First-principles data

With transition-state theory with Eckart tunneling on PBE0-D3(BJ)//ωB97X-D3(BJ), we obtain for the gas-phase protolysis Nb(CH3)3Cl2 + N2H4 → Nb(NH2NH)(CH3)3Cl + HCl (remark: the same calculation in ωB97M-V missed its lab check on rates; a lower saddle may exist; a far lower saddle may exist; another path may be far faster) a log10 of the bimolecular rate constant in cm³/(molecule·s) at 100 °C (high-pressure limit) of -18.3, a log10 of the bimolecular rate constant in cm³/(molecule·s) at 200 °C (high-pressure limit) of -17.5, a log10 of the bimolecular rate constant in cm³/(molecule·s) at 300 °C (high-pressure limit) of -16.9 and a log10 of the bimolecular rate constant in cm³/(molecule·s) at 400 °C (high-pressure limit) of -16.5.
With transition-state theory with Eckart tunneling on PW6B95-D3(BJ)//ωB97X-D3(BJ), we obtain for the gas-phase addition WOF4 + HBr → W(OH)BrF4 (remark: not checked against measurements; may be far slower at low pressure) a log10 of the bimolecular rate constant in cm³/(molecule·s) at 100 °C (high-pressure limit) of -24.6, a log10 of the bimolecular rate constant in cm³/(molecule·s) at 200 °C (high-pressure limit) of -22.2, a log10 of the bimolecular rate constant in cm³/(molecule·s) at 300 °C (high-pressure limit) of -20.6 and a log10 of the bimolecular rate constant in cm³/(molecule·s) at 400 °C (high-pressure limit) of -19.4.
With transition-state theory with Eckart tunneling on PW6B95-D3(BJ)//ωB97X-D3(BJ), we obtain for the gas-phase oxidative addition IrCl(CO)3 + SiH2Cl2 → Ir(SiH2Cl)Cl2(CO)3 (remark: the same calculation in ωB97M-V missed its lab check on rates; may be far slower at low pressure) a log10 of the bimolecular rate constant in cm³/(molecule·s) at 100 °C (high-pressure limit) of -30.2, a log10 of the bimolecular rate constant in cm³/(molecule·s) at 200 °C (high-pressure limit) of -27.1, a log10 of the bimolecular rate constant in cm³/(molecule·s) at 300 °C (high-pressure limit) of -25.0 and a log10 of the bimolecular rate constant in cm³/(molecule·s) at 400 °C (high-pressure limit) of -23.5.
With transition-state theory with Eckart tunneling on PBE0-D3(BJ)//ωB97X-D3(BJ), we obtain for the gas-phase ligand-exchange reaction CoCl2 + SiH2Cl2 → CoHCl + SiHCl3 (remark: not checked against measurements) a log10 of the bimolecular rate constant in cm³/(molecule·s) at 100 °C (high-pressure limit) of -20.0, a log10 of the bimolecular rate constant in cm³/(molecule·s) at 200 °C (high-pressure limit) of -18.7, a log10 of the bimolecular rate constant in cm³/(molecule·s) at 300 °C (high-pressure limit) of -17.8 and a log10 of the bimolecular rate constant in cm³/(molecule·s) at 400 °C (high-pressure limit) of -17.2.
With transition-state theory with Eckart tunneling on PBE0-D3(BJ)//ωB97X-D3(BJ), we obtain for the gas-phase protolysis Ga(C2H5)2I + HI → Ga(C2H5)I2 + C2H6 (remark: the same calculation in ωB97M-V missed its lab check on rates) a log10 of the bimolecular rate constant in cm³/(molecule·s) at 100 °C (high-pressure limit) of -15.6, a log10 of the bimolecular rate constant in cm³/(molecule·s) at 200 °C (high-pressure limit) of -15.2, a log10 of the bimolecular rate constant in cm³/(molecule·s) at 300 °C (high-pressure limit) of -14.9 and a log10 of the bimolecular rate constant in cm³/(molecule·s) at 400 °C (high-pressure limit) of -14.6.
With transition-state theory with Eckart tunneling on CCSD(T)//ωB97X-D3(BJ), we obtain for the gas-phase ligand-exchange reaction RuHF4 + SiH4 → RuH2F3 + SiH3F (remark: not checked against measurements; needs a change of spin, so may be far slower; its basis overbinds saddles with such heavy atoms, so the barrier is probably too low) a log10 k at 100 °C (quartet path, high-pressure limit, k in cm³ molecule⁻¹ s⁻¹) of -20.0, a log10 k at 200 °C (quartet path, high-pressure limit, k in cm³ molecule⁻¹ s⁻¹) of -18.5, a log10 k at 300 °C (quartet path, high-pressure limit, k in cm³ molecule⁻¹ s⁻¹) of -17.5 and a log10 k at 400 °C (quartet path, high-pressure limit, k in cm³ molecule⁻¹ s⁻¹) of -16.7.
With transition-state theory with Eckart tunneling on r2SCAN-D4//ωB97X-D3(BJ), we obtain for the gas-phase ligand-exchange reaction AlHCl2 + SiH4 → AlH2Cl + SiH3Cl (remark: not checked against measurements) a log10 of the bimolecular rate constant in cm³/(molecule·s) at 100 °C (high-pressure limit) of -23.0, a log10 of the bimolecular rate constant in cm³/(molecule·s) at 200 °C (high-pressure limit) of -20.9, a log10 of the bimolecular rate constant in cm³/(molecule·s) at 300 °C (high-pressure limit) of -19.5 and a log10 of the bimolecular rate constant in cm³/(molecule·s) at 400 °C (high-pressure limit) of -18.4.
With transition-state theory with Eckart tunneling on r2SCAN-D4//ωB97X-D3(BJ), we obtain for the gas-phase protolysis Pt(CH3O)F5 + CH3OH → Pt(CH3O)2F4 + HF (remark: the same calculation in ωB97M-V missed its lab check on rates; a species has a lower, rearranged form; one step's saddle wasn't found in DFT; overstated, as the saddle lies below the reactants; strong spin-orbit coupling is left out) a log10 of the bimolecular rate constant in cm³/(molecule·s) at 100 °C (high-pressure limit) of -18.7, a log10 of the bimolecular rate constant in cm³/(molecule·s) at 200 °C (high-pressure limit) of -17.6, a log10 of the bimolecular rate constant in cm³/(molecule·s) at 300 °C (high-pressure limit) of -16.9 and a log10 of the bimolecular rate constant in cm³/(molecule·s) at 400 °C (high-pressure limit) of -16.4.
With transition-state theory with Eckart tunneling on r2SCAN-D4//ωB97X-D3(BJ), we obtain for the gas-phase reaction Hf(OH)3Cl + H2O → Hf(OH)4 + HCl (remark: the same calculation in ωB97M-V missed its lab check on rates) a log10 of the bimolecular rate constant in cm³/(molecule·s) at 100 °C (high-pressure limit) of -15.2, a log10 of the bimolecular rate constant in cm³/(molecule·s) at 200 °C (high-pressure limit) of -14.7, a log10 of the bimolecular rate constant in cm³/(molecule·s) at 300 °C (high-pressure limit) of -14.4 and a log10 of the bimolecular rate constant in cm³/(molecule·s) at 400 °C (high-pressure limit) of -14.1.
Calculations on the gas-phase abstraction reaction of Br atoms with SiCl(CH3)3 to give SiCl(CH2)(CH3)2 and HBr with transition-state theory with Eckart tunneling on PW6B95-D3(BJ)//ωB97X-D3(BJ) (remark: a lower saddle may exist) yield a log10 of the bimolecular rate constant in cm³/(molecule·s) at 100 °C (high-pressure limit) of -18.7, a log10 of the bimolecular rate constant in cm³/(molecule·s) at 200 °C (high-pressure limit) of -17.1, a log10 of the bimolecular rate constant in cm³/(molecule·s) at 300 °C (high-pressure limit) of -16.0 and a log10 of the bimolecular rate constant in cm³/(molecule·s) at 400 °C (high-pressure limit) of -15.3.
With transition-state theory with Eckart tunneling on ωB97M-V//ωB97X-D3(BJ), we obtain for the gas-phase protolysis MoOCl3 + HCOOH → MoO(HCOO)Cl2 + HCl (remark: this method missed its lab check on rates; overstated, as the saddle lies below the reactants) a log10 of the bimolecular rate constant in cm³/(molecule·s) at 100 °C (high-pressure limit) of -14.5, a log10 of the bimolecular rate constant in cm³/(molecule·s) at 200 °C (high-pressure limit) of -14.6, a log10 of the bimolecular rate constant in cm³/(molecule·s) at 300 °C (high-pressure limit) of -14.7 and a log10 of the bimolecular rate constant in cm³/(molecule·s) at 400 °C (high-pressure limit) of -14.7.
With transition-state theory with Eckart tunneling on r2SCAN-D4//ωB97X-D3(BJ), we obtain for the gas-phase reaction SiHI2NH2 + NH3 → SiI2(NH2)2 + H2 (remark: the same calculation in ωB97M-V missed its lab check on rates) a log10 of the bimolecular rate constant in cm³/(molecule·s) at 100 °C (high-pressure limit) of -29.4, a log10 of the bimolecular rate constant in cm³/(molecule·s) at 200 °C (high-pressure limit) of -26.4, a log10 of the bimolecular rate constant in cm³/(molecule·s) at 300 °C (high-pressure limit) of -24.3 and a log10 of the bimolecular rate constant in cm³/(molecule·s) at 400 °C (high-pressure limit) of -22.8.